First-principles data

[r2SCAN] cubic Al₂Ta₃C (P4₁32, cubic), neutral vacant Al site, Al-rich regime: formation energy = 2.5 eV
[r2SCAN] orthorhombic ZnSr₂O₃ (Pnma, orthorhombic), (100) surface, Sr-terminated, with O beneath, from the bulk band edges: ionization energy = 4.2 eV
[r2SCAN+U] orthorhombic NiMgO₃ (Pnma, orthorhombic), (010) surface, MgO-terminated, with O beneath, from the bulk band edges: ionization energy = 5.8 eV
[PBE0] monoclinic ZnGaInO₄ (P2/m, monoclinic), complex formed by a W dopant on an In site and a Sn dopant on an In site, compositionally ordered alloy (remark: at or just beyond a band edge in HSE06): transition level above valence band (+2/+1) = 3.38 eV, transition level below conduction band (+2/+1) = 0.31 eV
[HSE06] YScTe3 (P21/m), (10-2) surface, ending in Te over YTe, Sc and Te, from the bulk band edges: electron affinity = 5.0 eV
[r2SCAN] tetragonal Rh₂CeP₂ (P4/nmm, tetragonal), (001) surface, terminated by half a plane of P, with Rh beneath: surface energy = 1.6 J/m2
[r2SCAN+rVV10] CsCuBr3 (C2221), (110) surface, ending in Cs over Br, from the bulk band edges: ionization energy = 5.2 eV
[HSE06] triclinic BiYCaSrO₆ (P1̄, triclinic), (010) surface, O-terminated, with O and Ca beneath, from the bulk band edges: electron affinity = 3.5 eV